Computed values

bare TiN(100), reaction [C6H6N]* + CCTBA → [C6H6N]Co2(CO)5(C6H10)* + CO (CCTBA = dicobalt hexacarbonyl tert-butylacetylene) at a full inhibitor layer of aniline (bound by aniline → C6H6N* + ½ H2; 4.5 per nm²), less one molecule per cell,, 1.78 nm² cell by rev-vdW-DF2//r2SCAN+rVV10 (remark: not checked against measurements; from a constrained structure, not a true saddle) -> transition-state energy (relative to the separated reactants) 2.30 eV, activation barrier (from the adsorbed state) 3.02 eV
OH-terminated wz-CoO(0001), 5.7 bridge-bonded OH per nm², a model for cobalt's native oxide, reaction O-H* + Mo(C6H6)2 → O-Mo(C6H6)(C6H6·H)*, surface cell area 1.40 nm² by rev-vdW-DF2//r2SCAN+rVV10 (remark: r2SCAN+rVV10 missed its lab check on barriers; a lower path may exist; a structure isn't fully relaxed; this method nearly closes the oxide's gap) -> transition-state energy (relative to the separated reactants) 0.92 eV
pristine W(110), reaction SiH3(NiPr2) → SiH2(NiPr2)* + H* (SiH3(NiPr2) = (diisopropylamino)silane) at a full inhibitor layer of butanethiol (bound by BuSH → C4H9S* + ½ H2; 6.1 per nm²), less one molecule per cell,, surface cell area 1.48 nm² by optB88-vdW//r2SCAN+rVV10 (remark: not checked against measurements; the reference layer relaxed to a lower form) -> reaction energy (from the separated reactants to the adsorbed products) 0.17 eV
hydroxylated w-ZnO(0001) with 5.6 bridging OH nm⁻², reaction [C6H6N]* + Ru(EtCp)2 → EtCp* + [C6H6N]Ru(EtCp) (Ru(EtCp)2 = bis(ethylcyclopentadienyl)ruthenium) at a full inhibitor layer of aniline (bound by aniline + OH* → C6H6N* + H2O; 4.9 per nm²), surface cell area 1.44 nm², p = 10 Pa by transition-state theory on optB88-vdW//r2SCAN+rVV10 (remark: not checked against measurements; a surface atom is drawn up, over an unknown barrier; from a constrained structure, not a true saddle; the final products' energy is unknown; the polar slab has an unscreened field; with estimated vibrations) -> log10 of the net rate per site in s⁻¹, ignoring competing reactions (150 °C) -55.7, log10 of the net rate per site in s⁻¹, ignoring competing reactions (250 °C) -45.2, log10 of the net rate per site in s⁻¹, ignoring competing reactions (350 °C) -38.1
amorphous SiO₂ film surface with an areal OH density of 4.1/nm², MoCl5 adsorbed on a full inhibitor layer of (dimethylamino)dimethyl(3,3,3-trifluoropropyl)silane (bound by SiMe2(C2H4CF3)(NMe2) + H* → SiC5H10F3* + C2H7N; 2.1 per nm²), less one molecule per cell,, surface cell area 1.45 nm² by transition-state theory on HSE06-D3(BJ)//r2SCAN+rVV10 (remark: not checked against measurements; one patch of a glass that a learned potential made; the slab has a lower form; with estimated vibrations) -> Arrhenius activation energy of molecular desorption (400 °C) 0.96 eV, log10 of the rate constant of molecular desorption in s⁻¹ (250 °C) 8.5, log10 of the rate constant of molecular desorption in s⁻¹ (400 °C) 10.6, log10 of the rate constant of molecular desorption in s⁻¹ (550 °C) 11.9
bare Ru(10-10), reaction MoO2Cl2 → MoO2Cl* + Cl* at a full inhibitor layer of (dimethylamino)trimethylsilane (bound by SiMe3(NMe2) → SiC5H14N* + ½ H2; 2.2 per nm²), 0.92 nm² cell, gas at 10 Pa by transition-state theory on optB88-vdW//r2SCAN+rVV10 (remark: not checked against measurements; its electronic state is in doubt; r2SCAN+rVV10's magnetism here may be an artefact; the product can fall back, so it assumes a further step that takes 1 s; with estimated vibrations) -> log10 of the net rate per site in s⁻¹, ignoring competing reactions (250 °C) 0.8, log10 of the net rate per site in s⁻¹, ignoring competing reactions (400 °C) 0.6, log10 of the net rate per site in s⁻¹, ignoring competing reactions (550 °C) 0.5
pristine Pt(111), bis(acetylacetonato)dioxomolybdenum adsorbed, surface cell area 1.67 nm² by r2SCAN+rVV10 -> molecular adsorption energy (negative if bound) -2.63 eV
pristine Mo(110), reaction Si(OH)(OtBu)3 → Si(OtBu)3* + OH* (Si(OH)(OtBu)3 = tris(tert-butoxy)(hydroxy)silane) at a full inhibitor layer of aniline (bound by aniline → C6H6N* + ½ H2; 2.6 per nm²), surface cell area 1.54 nm² by r2SCAN+rVV10 (remark: not checked against measurements; a product has no bond to the surface, and might desorb; other bonds change too; the inhibitors move aside, over an unknown barrier) -> reaction energy (from the separated reactants to the adsorbed products) 0.51 eV
Si(100)-(2×1), with one NH2 and one H on each dimer, and every NH2 on the same side of the row, reaction Mo(CO)6 → MoC6O6(NH2)* (in which the surface's Si-N bond parts, with what it took from the surface in brackets), 1.18 nm² cell by r2SCAN+rVV10 (remark: this method missed its lab check on barriers) -> activation barrier (from the adsorbed state) 1.19 eV, transition-state energy (relative to the separated reactants) 0.69 eV
amorphous MoO3 with 4.1 OH per nm² (a model of molybdenum's native oxide), carrying the product of Ru(dmbd)(CO)3 → Ru(dmbd)(CO)2* + CO, reaction Ru(dmbd)(CO)2* + H2 → Ru(dmbd)(CO)2(H2) (which leaves the surface), surface cell area 1.46 nm², p = 10 Pa by transition-state theory on r2SCAN+rVV10 (remark: not checked against measurements; a lower path may exist; a spin crossing wasn't calculated; no saddle was found; one patch of a glass that a learned potential made; the precursor's own reaction is doubtful) -> log10 of the reaction probability per collision (250 °C) -9.8
bare Cu(111), reaction [C3H4F3S]* + HfCl4 → Cl* + [C3H4F3S]HfCl3 at a full inhibitor layer of CF3C2H4SH (bound by CF3C2H4SH → C3H4SF3* + ½ H2; 6.1 per nm²), 1.48 nm² cell, gas at 10 Pa by transition-state theory on r2SCAN+rVV10 (remark: not checked against measurements; a higher saddle may lie on the way; a surface atom is drawn up, over an unknown barrier; an inhibitor lifts off the surface, over an unknown barrier; from a constrained structure, not a true saddle; the products lie above the transition state; the separated products may be too high; with estimated vibrations) -> log10 of the net rate per site in s⁻¹, ignoring competing reactions (150 °C) -30.9, log10 of the net rate per site in s⁻¹, ignoring competing reactions (250 °C) -24.1, log10 of the net rate per site in s⁻¹, ignoring competing reactions (350 °C) -20.0
amorphous HfO2 with 6.7 OH per nm², inhibitor layer of (dimethylamino)dimethyl(3,3,3-trifluoropropyl)silane (bound by SiMe2(C2H4CF3)(NMe2) + H* → SiC5H10F3* + C2H7N), 1.19 nm² cell by optB88-vdW//r2SCAN+rVV10 (remark: r2SCAN+rVV10 missed its lab check on layers' densities and losses; one patch of a glass that a learned potential made) -> reaction energy per added molecule (from 0 to 0.8 per nm²) -1.39 eV
hydroxylated rutile SnO2(110), with 4.7 terminal OH and 4.7 bridging OH per nm², MoO2Cl2 adsorbed, 1.29 nm² cell by transition-state theory on optB88-vdW//r2SCAN+rVV10 (remark: not checked against measurements; sensitive to the slab's thickness) -> Arrhenius activation energy of molecular desorption (250 °C) 0.77 eV, log10 of the rate constant of molecular desorption in s⁻¹ (150 °C) 8.5, log10 of the rate constant of molecular desorption in s⁻¹ (250 °C) 10.2, log10 of the rate constant of molecular desorption in s⁻¹ (350 °C) 11.4, log10 of the rate constant of molecular desorption in s⁻¹ (450 °C) 12.2
Si0.5Ge0.5(100), with OH on each dimer's Si and H on its Ge, on alternate sides of the row, reaction Ge-H* + Ru(EtCp)2 → Ge-Ru(EtCp)* + EtCpH (Ru(EtCp)2 = bis(ethylcyclopentadienyl)ruthenium), 1.22 nm² cell, gas at 10 Pa by transition-state theory on rev-vdW-DF2//r2SCAN+rVV10 (remark: this method missed its lab check on sticking probabilities; a lower path may exist; crowded by its periodic images; one random arrangement of the alloy) -> Arrhenius activation energy of the reaction from the adsorbed state (250 °C) 1.94 eV, log10 of the rate constant of the reaction from the adsorbed state in s⁻¹ (250 °C) -6.0, log10 of the reverse rate constant in s⁻¹ (250 °C) 2.9, log10 of the reaction probability per collision (250 °C) -15.9
amorphous Al₂O₃ film surface with an areal OH density of 7.2/nm², reaction O-[C4H11Si]* + MoO2Cl2 → O-MoOCl2(O[C4H11Si])* at a full inhibitor layer of butylsilane (bound by SiH3(nBu) + H* → SiC4H11* + H2; 2.7 per nm²), surface cell area 1.11 nm² by r2SCAN+rVV10 (remark: not checked against measurements; one patch of a glass that a learned potential made; the slab has a lower form) -> reaction energy (from the separated reactants to the adsorbed products) -1.04 eV
amorphous WO3 with 4.1 OH per nm² (a model of tungsten's native oxide), carrying the product of O-H* + Ru(dmbd)(CO)3 → O-Ru(CO)3(dmbd·H)*, reaction Ru(CO)3(dmbd·H)* + H2 → Ru(CO)2(dmbd·H)(H2)* + CO, surface cell area 1.46 nm², p = 10 Pa by transition-state theory on optB88-vdW//r2SCAN+rVV10 (remark: not checked against measurements; one patch of a glass that a learned potential made; the ligand could probably leave far faster unaided; the saddle may be that of another motion; with estimated vibrations) -> Arrhenius activation energy of the reaction from the adsorbed state (250 °C) 1.32 eV, log10 of the rate constant of the reaction from the adsorbed state in s⁻¹ (250 °C) 1.7, log10 of the reverse rate constant in s⁻¹ (250 °C) 10.2, log10 of the reaction probability per collision (250 °C) -10.8